First-principles data

Q: What does GGA-PBEsol give for V substituting for Co in D019 WCo3 [P63/mmc] (1 in 18)?
A: The lattice parameter a is 5.061 Å, the c-axis lattice parameter is 4.071 Å, the average distance from the impurity site to the 12 nearest atoms is 2.536 Å and the ΔV_atom/V_atom is 1.241 %.

Task: estimate the r²SCAN result for Ru replacing Fe in Ga3FeNb2 [#194] (1 in 6).
Answer: density of states within about 0.4 eV of the Fermi energy 0.462 states/eV per atom, spin polarisation of the electronic states near the Fermi level -16.41 %, total magnetization of the cell 10.65 μB and maximum site-projected spin moment 2.086 μB

Task: estimate the PET-OMAD-S+D3(BJ) (machine-learned potential) result for Ga2In2Se3Te [#6].
Answer: lowest zone-centre optic mode frequency (negative when imaginary) 22.01 cm⁻¹

Q: What does HSE give for a neutral Mn interstitial in MnZnF4 [Pnc2] (24-atom cell) (remark: not the ground state)?
A: The maximum displacement of a host atom from its unrelaxed position is 1.454 Å.

Task: estimate the r²SCAN result for Nb replacing Ag (5-fold site) in Ag6SiSO8 [#141] (1 in 12) (remark: doubtful).
Answer: total magnetization of the cell 0.320 μB and maximum site-projected spin moment 0.345 μB

Q: What does HSE03 give for Ni3Sr2 [#164]?
A: The density of states within about 0.2 eV of the Fermi energy is 0.588 states/eV per atom.

Task: estimate the HSE result for Cd replacing Zn in ZnMo3 [#223] (1 in 8) (remark: doubtful: the cell isn't fully relaxed).
Answer: density of states within about 0.4 eV of the Fermi energy 0.458 states/eV per atom

Q: What does r2SCAN+D3(BJ) give for TeSe2 [#5]?
A: The lattice parameter a is 7.645 Å, the b is 4.275 Å and the c-axis lattice parameter is 5.328 Å.

Q: What does TASK give for a sheet of Bi2Sb2S3Te3?
A: The conduction band minimum below the vacuum level is 4.08 eV.

Q: What does r²SCAN give for Zr8C4N3O [#166]?
A: The lattice parameter a is 6.572 Å and the c-axis lattice parameter is 16.16 Å.

Q: What does GGA-PBEsol give for As replacing Si (4-fold site) in Au4MgBa2Si3 [#115] (1 in 12)?
A: The density of states within about 0.4 eV of the Fermi energy is 0.427 states/eV per atom.

Task: estimate the r²SCAN result for the (1 1 0) surface of α-cerium dicarbide (10.5 Å film).
Answer: surface formation energy 0.81 J/m^2

Task: estimate the r²SCAN result for La2Zn3Ga2 [C2/m].
Answer: average volume per atom 21.5 Å³/atom

Q: What does SCAN give for the (1 1 0) surface of alpha-dilithium oxide (4.9 Å film)?
A: The valence band maximum below the vacuum level is 5.03 eV.

Task: estimate the HSE result for a neutral Cd-on-Li antisite in CdLiPSe4 [#82] (35-atom cell, from the pure elements) (remark: doubtful: it includes the strain energy of another functional's geometry).
Answer: defect formation enthalpy ΔHf 2.69 eV

Q: What does PBEsol+D3(BJ) give for the neutral Sn vacancy in SnCaN2 [#166] (28-atom cell, from the pure elements) (remark: doubtful: it includes the strain energy of another functional's geometry)?
A: The defect formation enthalpy ΔHf is 8.04 eV.